DFT results

## sapphire (Al2O3), vacancy–Hf complex (V_O–Hf_Al), charge -2, spin 1/2, about C1 symmetry, nucleus: Hf with 5 O at 2.10 to 2.33 Å, part of the defect and with the most spin
HSE06 results
net spin within the atom's Voronoi cell: 0.437 electrons
N_s↑ − N_s↓ in the atom's PAW sphere: 0.002 electrons
atomic p spin population ρ_p (PAW sphere): 0.008 electrons
N_d↑ − N_d↓ in the atom's PAW sphere: 0.362 electrons

## C (Fd-3m, No. 227), substitutional Rh (Rh_C), net spin 0 μB at charge +1 and 1 μB at charge 0
DD-r2SCAN results
remark: such values missed their lab check
reorganization energy in charge state +1, from the optimized geometry of charge state 0: 0.34 eV
S_HR in charge state +1, from the geometry of charge state 0: 8.9
accepting-mode phonon energy ħΩ for charge state +1, along the +1/0 configuration coordinate: 38 meV
reorganization energy in charge state 0, from the optimized geometry of charge state +1: 0.32 eV
S_HR in charge state 0, from the geometry of charge state +1: 8.8
accepting-mode phonon energy ħΩ for charge state 0, along the +1/0 configuration coordinate: 36 meV

## Si2N2O (Cmc21), C on N's site next to N on O's site, charge +1, spin 1/2, about C1 symmetry, nucleus: N with 1 C at 1.48 Å and 2 Si at 1.71 to 1.87 Å, part of the defect and with the most spin
DD-PBE0 on HSE06 geometries results
isotropic ¹⁴N hfcc: 22.1 MHz
dipolar hyperfine coupling T of ¹⁴N (A∥ = A_iso + 2T): 24.3 MHz
C_Q(¹⁴N): -3.31 MHz
net spin within the atom's Voronoi cell: 0.469 electrons

## the gas-phase oxygen transfer Rh(hfac)(CO)2 + N2O → RhO(hfac)(CO)2 + N2, hfac: hexafluoroacetylacetonate
transition-state theory with Eckart tunneling on ωB97M-V//ωB97X-D3(BJ) results
remark: this method missed its lab check on rates; needs a change of spin, so may be far slower; a path in another spin may be far faster; a far lower saddle may exist
triplet-channel log₁₀[k_∞(100 °C)/(cm³ molecule⁻¹ s⁻¹)]: -43.5
triplet-channel log₁₀[k_∞(200 °C)/(cm³ molecule⁻¹ s⁻¹)]: -37.0
triplet-channel log₁₀[k_∞(300 °C)/(cm³ molecule⁻¹ s⁻¹)]: -32.8
triplet-channel log₁₀[k_∞(400 °C)/(cm³ molecule⁻¹ s⁻¹)]: -29.7